Formula & Symmetry & System & Functional & Remark & Result \\
\hline
hexagonal MoSeTe & P-6m2 & point defect Nb_Mo (next to 3 Se and 3 Te), dopant: Nb, 25% & LDA & doubtful: the moment doesn't fit the electron count, so bands are partly filled on this k-mesh & net spin magnetization integrated over the cell 0.562 μ_B; largest local spin magnetic moment μ_spin 0.255 μ_B \\
orthorhombic Na4Au2CSe & Amm2 & - & PBEsol & - & a-axis length 5.675 angstrom; lattice constant b 8.580 angstrom; lattice parameter c 6.614 angstrom \\
Sn2SiGeO8 & Immm & - & PBE & - & V/N 10.7 Å^3/atom \\
trigonal ordered In0.5Ga0.5N & P3m1 & (11-20) slab, 8.4 Å slab & PBEsol & - & E_vac − E_CBM 4.70 eV \\
monoclinic ordered Sc0.5In0.5N & C2/m & - & PBE & - & V/N 12.3 Å^3/atom \\
AuCu3-type ScPd3 & - & - & PBE & - & density of states N(E) averaged over approximately EF ± 0.2 eV 0.668 states/eV per atom; Fermi velocity averaged over the Fermi surface 3.682 10⁵ m/s \\
TaW2S6 & - & isolated sheet & PBE & doubtful: it includes the strain energy of another functional's geometry & E_mix (reference: WS2 and TaS2 sheets of the same type) 11.60 meV per atom \\
TaSnSe4 & P-3m1 & Zr substituting for Ta, 1 in 4 & PBE+D3(BJ) & - & density of states N(E) averaged over approximately EF ± 0.4 eV 0.286 states/eV per atom \\
W3MoS8 & P-6m2 & neutral S vacancy (site 4 of 4), 48-atom cell, from the pure elements & PBE+D3(BJ) & - & energy of formation 3.45 eV \\
tetragonal barium peroxide & - & (001) slab, 10.3 Å slab & PBEsol & - & E_vac − E_CBM 2.25 eV \\
monoclinic HfSSe & C2/m & isolated sheet, 3-layer-thick film & PBE+D3(BJ) & - & ionization potential 5.66 eV \\
anti-NiAs-type niobium mononitride & - & - & PW91 & - & density of states N(E) averaged over approximately EF ± 0.4 eV 0.213 states/eV per atom \\
HfTiC2 & P4/mmm & (110) surface, 4.5 Å film & PET-MAD-S 1.6 (machine-learned potential) & - & surface energy σ 1.91 J m-2 \\
Ge2SiC & P3m1 & - & WC & - & density of states N(E) averaged over approximately EF ± 0.2 eV 0.151 states/eV per atom; Fermi velocity averaged over the Fermi surface 4.401 10⁵ m/s \\
monoclinic ordered CuIn0.5Al0.5O2 & C2/m & (010) slab, 7.6 Å slab & vdW-DF-C09 & - & ionization potential 4.80 eV \\
trigonal In3Ga3As5Sb & P3m1 & neutral point defect V_As (site 2 of 5), 48-atom cell, chemical potentials of the pure elements & LDA & doubtful: it includes the strain energy of another functional's geometry & energy of formation 2.92 eV \\